First-principles data

At the PBEsol on HSE06 geometries level, a Fe(In) center in c-indium oxide (charge +1, spin 2, on the In site with 6 O at a mean 2.19 Å, about C2 symmetry, nucleus: In with 6 O at 2.12 to 2.29 Å, 3.33 Å from the atom with the most spin, mean of 2 alike) (remark: the isotropic part lacks core polarization) shows an indium-115 isotropic HFC constant of 13.4 MHz and a ¹¹⁵In dipolar hyperfine coupling T (A∥ = A_iso + 2T) of 1.45 MHz. According to r2SCAN on HSE06 geometries, Hf on In's site next to a vacancy of Zn in InGaZnO4 [P2/m] (Ga and Zn ordered in rows, charge 0, spin 1/2, on the In site with 6 O at a mean 2.19 Å, about C1 symmetry, nucleus: In with 6 O at 2.11 to 2.24 Å, 4.75 Å from the atom with the most spin) (remark: this charge is never the stable one; the isotropic part lacks core polarization) has an indium-115 isotropic HFC constant of -17.9 MHz and a ¹¹⁵In dipolar hyperfine coupling T (A∥ = A_iso + 2T) of 0.71 MHz.